| crystal | space group | case | method | remark | result |
|---|---|---|---|---|---|
| Ti2CN | P-3m1 | (10-10) surface, 10.4 Å film | PET-MAD-S 1.6 (machine-learned potential) | - | surface formation energy 2.7 J m⁻² |
| selenium disulphide | C2, #5 | - | PBE+D3(BJ) | - | volume per atom 24 Å3/atom |
| SrZn13 | Fm-3c | neutral Zn interstitial, 28-atom cell, Sr-rich | PET-OMat-S (machine-learned potential) | - | ΔEf 2.3 eV |
| disodium sulfate-III | - | neutral O monovacancy (3-fold site), 28-atom cell, from the pure elements | MACE-MPA-0 (machine-learned potential) | - | ΔEf 3.0 eV |
| bismuth oxysulphide | I4/mmm, #139 | (101) slab, 10.9 Å film | HSE06+D3(BJ) | - | calculated bandgap energy 2.4 eV |
| C1 Ge1 Si2 | P-4m2, #115 | - | PET-OMat-S (machine-learned potential) | - | volume per atom 15 Å3/atom |
| O4 Ti1 V1 | Cmmm, #65 | (100) slab, 6.4 Å film | GGA-PBEsol | - | mean nearest-neighbour distance 1.820 angstrom; geometric slab thickness excluding atomic radii 6.054 angstrom; shortest interatomic distance d_min 1.728 angstrom |
| NaBaP | P-62m | (10-10) surface, 20.4 Å film | GGA-PBEsol | - | ionization potential 2.4 eV |
| Al2TeSe | P63mc | P substituting for Se, 1 in 8 | HSEsol | - | calculated max. energy gap near EF 0.864 eV; calculated gap between the highest occupied and lowest unoccupied levels 0.000 eV |
| Sc1 Th3 | Pm-3m, #221 | - | PET-MAD-S 1.6 (machine-learned potential) | - | compression modulus 61 GPa |
| Hf2 Se6 Zr1 | C2/m, #12 | - | PBE+D3(BJ) | - | average layer-to-layer distance 6.061 angstrom |
| O8 W1 Zr3 | P1, #1 | - | SevenNet-0 (machine-learned potential) | - | volume per atom 12 Å3/atom |
| Fe1 Pb1 Ru2 | Fm-3m, #225 | (110) slab, 11.0 Å film | GGA-PBE | - | mean density of states in a window of roughly ±0.2 eV centred on EF 0.983 states/eV per atom; spin polarisation near the Fermi level 25.77 %; largest atomic spin magnetic moment 3.312 μ_B |
| CuAu-ordered Ga2PAs | P-4m2 | neutral Ga vacancy, 32-atom cell, from the pure elements | r²SCAN | - | ΔEf 4.3 eV |
| Al4 Ga1 In1 P6 | C222, #21 | - | PET-OMAD-S (machine-learned potential) | - | compression modulus 79 GPa |
| FeB-type hafnium monosilicide | - | (001) slab, 13.1 Å film | GGA-PBE | - | surface formation energy 2.3 J m⁻² |
| Ba4 Cd1 O4 Se4 Zn3 | Pm, #6 | - | GGA-PBE | - | ΔEf -1.6 eV atom⁻¹ |
| C2 Nb1 Ti1 | R-3m, #166 | (11-20) slab, 7.7 Å film | GGA-PBEsol | - | mean density of states in a window of roughly ±0.2 eV centred on EF 0.341 states/eV per atom |
| Al1 As1 In2 Sb2 | P3m1, #156 | (11-20) slab, 6.7 Å film | PET-MAD-S 1.6+D3(BJ) (machine-learned potential) | - | surface formation energy 0.7 J m⁻² |
| orthorhombic YTiO3 | - | (001) slab, 7.8 Å film | GGA-PBEsol | - | work function φ 3.0 eV |
| TiHfTaNbO8 | P-1 | - | GGA-PBE | doubtful | mean density of states in a window of roughly ±0.4 eV centred on EF 0.440 states/eV per atom; spin polarisation near the Fermi level 57.03 % |
| Au1 Ni2 Sn1 | Fm-3m, #225 | (110) slab, 8.8 Å film | GGA-PBE | - | surface formation energy 1.0 J m⁻² |
| GaAl2P3 | Imm2 | (100) surface, 3.9 Å film | PET-OMAD-S+D3(BJ) (machine-learned potential) | - | surface formation energy 1.1 J m⁻² |
| As1 Ga1 In1 P1 | R3m, #160 | - | GGA-PBE | - | volume per atom 25 Å3/atom |
| elemental phosphorus | Cmce, #64 | substitutional Se impurity, 1 in 24 | r2SCAN+rVV10 | doubtful: it includes the strain energy of another functional's geometry | ΔE_sub 1.4 eV |
| Al1 As3 Ga1 In1 | Imm2, #44 | (010) slab, 6.2 Å film | GGA-PBE | - | surface formation energy 0.6 J m⁻² |
| C2 Ge5 Si1 | R3m, #160 | Al substituting for Si, 1 in 4 | GFN1-xTB (tight binding) | - | mean density of states in a window of roughly ±0.4 eV centred on EF 0.140 states/eV per atom |
| zincblende SiGe | - | (110) slab, 7.9 Å film, hydrogen-capped | LDA | - | ionization potential 4.4 eV |
| Si | P-1 | Sn substituting for Si (site 2 of 4), 1 in 32 | MACE-MPA-0 (machine-learned potential) | - | ΔE_sub 0.3 eV |
| Fe1 Ni1 | R-3m, #166 | (11-20) slab, 6.3 Å film | EAM (force field) | - | surface formation energy 1.9 J m⁻² |
| Au1 Cr1 S2 | R-3m, #166 | (11-20) slab, 7.1 Å film | r²SCAN | - | E_vac − E_CBM 5.0 eV |
| niobium monophosphide | I41md, #109 | (110) slab, 14.2 Å film | HSE03 | doubtful: the gap is so narrow that the bands may be crossed or inverted | calculated Eg (direct) 0.187 eV |